DFT-r2SCAN predicts that TbThNi2 in Amm2 has a volume per atom of 20.6 Å³/atom.